Mg2Ti4CN (space group P-3m1) was studied in GGA-PBEsol, where its bulk resistivity at room temperature equals 28.0 μΩ·cm.
Within GGA-PBEsol, tetragonal Hf$_{4}$C$_{3}$N (space group P4/mmm, no. 123) is found to have a bulk resistivity at room temperature of 14.4 μΩ·cm.